1. orthorhombic copper manganese tin selenide (CuMnSnSe₄) in Imma, neutral Mn-site vacancy, cell size N_atoms = 28: HSE06 total spin magnetic moment of the cell 8.998 μ_B, largest local magnetic moment (spin contribution) 4.309 μ_B
2. rhombohedral Ba₄SSe₃ in R3̄m, neutral Se-site vacancy (site 2 of 2), cell size N_atoms = 32: r2SCAN+rVV10 (remark: doubtful: the moment doesn't fit the electron count, so bands are partly filled on this k-mesh) total spin magnetic moment of the cell 0.906 μ_B, largest local magnetic moment (spin contribution) 0.022 μ_B
3. rhombohedral Cd₇S₄Se₃ in R3, S-site P (site 1 of 2), 1-in-8 replacement: LDA (remark: doubtful) total spin magnetic moment of the cell 0.000 μ_B, largest local magnetic moment (spin contribution) 0.000 μ_B
4. monoclinic MnBiSe₂I in C2/m, Bi-site Sb, 1-in-6 replacement: r2SCAN (remark: not the ground state) total spin magnetic moment of the cell 30 μ_B, largest local magnetic moment (spin contribution) 4.585 μ_B
5. monoclinic yttrium osmium bromide (Y₄OsBr₄) in C2/c, Os-site Re, 1-in-4 replacement: r2SCAN (remark: doubtful) total spin magnetic moment of the cell 0.334 μ_B, largest local magnetic moment (spin contribution) 0.019 μ_B
6. M-type GdTaO4 in C2/c, Ti substituting for Ta, 1 in 4: r2SCAN+SOC total spin magnetic moment of the cell 26.9 μ_B, largest local magnetic moment (spin contribution) 6.724 μ_B, largest single-atom μ_orb (magnitude) 0.019 μ_B
7. CaHe2ZrF6 in Fm-3m, neutral Zr vacancy, 40-atom cell: LDA total spin magnetic moment of the cell 4 μ_B
8. orthorhombic calcium vanadium nitride (Ca₃VN₃) in Cmcm, vanadium-site Ti, 1-in-4 replacement: r2SCAN total spin magnetic moment of the cell 1 μ_B, largest local magnetic moment (spin contribution) 0.332 μ_B